Calculated properties

crystal & symmetry & system & method & result \\
\hline
CsKNa2Te2 & P-3m1 & - & PET-OMAD-S+D3(BJ) (machine-learned potential) & lowest zone-centre optic mode frequency (negative when imaginary) 56.09 cm^-1 \\
BaZnGa$_3$ & I4mm & - & hybrid DFT (HSE06) & lowest zone-centre optic mode frequency (negative when imaginary) 74.99 cm^-1 \\
Ca$_2$LaNbO$_6$ & R3 & at 8 gigapascals & DFT (r2SCAN) & lowest zone-centre optic mode frequency (negative when imaginary) 140.4 cm^-1; mean high-frequency relative permittivity 4.231; direction-averaged n(0) 2.057; linear birefringence (e-ray index minus o-ray index) -0.060 \\
PtAg$_3$ & Pm$\bar{3}$m & (111) in-plane biaxial strain of +2%, no out-of-plane cell relaxation & hybrid DFT (HSE06) & lowest zone-centre optic mode frequency (negative when imaginary) 99.24 cm^-1 \\